Computed values

When CeBe13 [Fm-3c] is calculated with DFT (r2SCAN), the Im ε_inter at ħω = 0.5 eV is 67, the Im ε_inter at ħω = 0.75 eV is 26, the Im ε_inter at ħω = 1 eV is 24, the Im ε_inter at ħω = 1.25 eV is 18, the Im ε_inter at ħω = 1.5 eV is 18 and the Im ε_inter at ħω = 2 eV is 16.
When La3Ga [Pm-3m] is calculated with DFT (r2SCAN), the Im ε_inter at ħω = 3 eV is 9.0 and the Im ε_inter at ħω = 5 eV is 6.3.
We ran r²SCAN+rVV10 on Ba4BiBr3 [Cmmm] and found that its Im ε_inter at ħω = 0.5 eV is 13, its Im ε_inter at ħω = 0.75 eV is 3.4, its Im ε_inter at ħω = 1 eV is 1.3, its Im ε_inter at ħω = 1.25 eV is 1.1, its Im ε_inter at ħω = 1.5 eV is 1.3 and its Im ε_inter at ħω = 2 eV is 1.8.
When Ca4IrZn [C2/c] is calculated with DFT (r2SCAN), the Im ε_inter at ħω = 3 eV is 4.8 and the Im ε_inter at ħω = 5 eV is 3.8.
When Sr4Au3Ge [Pmm2] is calculated with DFT (r2SCAN), the Im ε_inter at ħω = 0.5 eV is 36, the Im ε_inter at ħω = 0.75 eV is 34, the Im ε_inter at ħω = 1 eV is 26, the Im ε_inter at ħω = 1.25 eV is 18, the Im ε_inter at ħω = 1.5 eV is 14 and the Im ε_inter at ħω = 2 eV is 9.9.
When Sr2MgPd3Ga4 [P-4m2] is calculated with DFT (r2SCAN), the Im ε_inter at ħω = 0.5 eV is 81, the Im ε_inter at ħω = 0.75 eV is 43, the Im ε_inter at ħω = 1 eV is 33, the Im ε_inter at ħω = 1.25 eV is 21, the Im ε_inter at ħω = 1.5 eV is 19 and the Im ε_inter at ħω = 2 eV is 9.7.
When LaY2Bi3 [Immm] is calculated with r²SCAN+rVV10, the Im ε_inter at ħω = 0.5 eV is 2.2, the Im ε_inter at ħω = 0.75 eV is 3.2, the Im ε_inter at ħω = 1 eV is 12, the Im ε_inter at ħω = 1.25 eV is 15, the Im ε_inter at ħω = 1.5 eV is 13 and the Im ε_inter at ħω = 2 eV is 12.
We ran DFT (r2SCAN) on SrPt2ZnGa2 [P-3m1] and found that its Im ε_inter at ħω = 3 eV is 11 and its Im ε_inter at ħω = 5 eV is 4.7.
When ScCu2Sn2 [I4/mmm] is calculated with DFT (r2SCAN), the Im ε_inter at ħω = 0.5 eV is 30, the Im ε_inter at ħω = 0.75 eV is 47, the Im ε_inter at ħω = 1 eV is 34, the Im ε_inter at ħω = 1.25 eV is 28, the Im ε_inter at ħω = 1.5 eV is 29 and the Im ε_inter at ħω = 2 eV is 19.
We ran DFT (r2SCAN) on LaMgNiAl [Cmc21] and found that its Im ε_inter at ħω = 0.5 eV is 54, its Im ε_inter at ħω = 0.75 eV is 42, its Im ε_inter at ħω = 1 eV is 33, its Im ε_inter at ħω = 1.25 eV is 28, its Im ε_inter at ħω = 1.5 eV is 26 and its Im ε_inter at ħω = 2 eV is 26.
When Ce2Ru2Pb [Cmmm] is calculated with DFT (r2SCAN), the Im ε_inter at ħω = 3 eV is 23 and the Im ε_inter at ħω = 5 eV is 10.
We ran DFT (r2SCAN) on NbSiP [I4/mmm] and found that its Im ε_inter at ħω = 3 eV is 16 and its Im ε_inter at ħω = 5 eV is 15.
When Zr8Pd3Au [P4/mmm] is calculated with DFT (r2SCAN), the Im ε_inter at ħω = 0.5 eV is 43, the Im ε_inter at ħω = 0.75 eV is 52, the Im ε_inter at ħω = 1 eV is 40, the Im ε_inter at ħω = 1.25 eV is 28, the Im ε_inter at ħω = 1.5 eV is 33 and the Im ε_inter at ħω = 2 eV is 27.
We ran DFT (r2SCAN) on CaMg4Cu [Pmma] and found that its Im ε_inter at ħω = 0.5 eV is 105, its Im ε_inter at ħω = 0.75 eV is 45, its Im ε_inter at ħω = 1 eV is 28, its Im ε_inter at ħω = 1.25 eV is 29, its Im ε_inter at ħω = 1.5 eV is 29 and its Im ε_inter at ħω = 2 eV is 14.
We ran DFT (r2SCAN) on Zn2Ga3Al6 [R-3m] and found that its Im ε_inter at ħω = 0.5 eV is 200, its Im ε_inter at ħω = 0.75 eV is 110, its Im ε_inter at ħω = 1 eV is 61, its Im ε_inter at ħω = 1.25 eV is 56, its Im ε_inter at ħω = 1.5 eV is 45 and its Im ε_inter at ħω = 2 eV is 19.
When La3Pt4In4 [Immm] is calculated with DFT (r2SCAN), the Im ε_inter at ħω = 0.5 eV is 83, the Im ε_inter at ħω = 0.75 eV is 46, the Im ε_inter at ħω = 1 eV is 31, the Im ε_inter at ħω = 1.25 eV is 28, the Im ε_inter at ħω = 1.5 eV is 22 and the Im ε_inter at ħω = 2 eV is 14.
When Zn2Al3 [C2/m] is calculated with DFT (r2SCAN), the Im ε_inter at ħω = 3 eV is 6.8 and the Im ε_inter at ħω = 5 eV is 1.4.
When Ca3Pd2Sn4 [C2/m] is calculated with DFT (r2SCAN), the Im ε_inter at ħω = 0.5 eV is 52, the Im ε_inter at ħω = 0.75 eV is 31, the Im ε_inter at ħω = 1 eV is 31, the Im ε_inter at ħω = 1.25 eV is 25, the Im ε_inter at ħω = 1.5 eV is 18 and the Im ε_inter at ħω = 2 eV is 13.
When Co4Ni5 [I4/mmm] is calculated with DFT (r2SCAN), the Im ε_inter at ħω = 0.5 eV is 93, the Im ε_inter at ħω = 0.75 eV is 61, the Im ε_inter at ħω = 1 eV is 43, the Im ε_inter at ħω = 1.25 eV is 32, the Im ε_inter at ħω = 1.5 eV is 26 and the Im ε_inter at ħω = 2 eV is 21.
We ran DFT (r2SCAN) on Hf4AuZn3 [Pmm2] and found that its Im ε_inter at ħω = 0.5 eV is 54, its Im ε_inter at ħω = 0.75 eV is 45, its Im ε_inter at ħω = 1 eV is 34, its Im ε_inter at ħω = 1.25 eV is 24, its Im ε_inter at ħω = 1.5 eV is 20 and its Im ε_inter at ħω = 2 eV is 13.
We ran DFT (r2SCAN) on LaCu4 [I4/mmm] and found that its Im ε_inter at ħω = 3 eV is 11 and its Im ε_inter at ħω = 5 eV is 5.1.
We ran DFT (r2SCAN) on Mg2IrGa3 [P63/mmc] and found that its Im ε_inter at ħω = 3 eV is 18 and its Im ε_inter at ħω = 5 eV is 11.
When HfAu6Al [C2/m] is calculated with DFT (r2SCAN), the Im ε_inter at ħω = 0.5 eV is 29, the Im ε_inter at ħω = 0.75 eV is 45, the Im ε_inter at ħω = 1 eV is 50, the Im ε_inter at ħω = 1.25 eV is 55, the Im ε_inter at ħω = 1.5 eV is 40 and the Im ε_inter at ħω = 2 eV is 25.
We ran DFT (r2SCAN) on La3Ga4Cl [I4/mcm] and found that its Im ε_inter at ħω = 3 eV is 13 and its Im ε_inter at ħω = 5 eV is 8.4.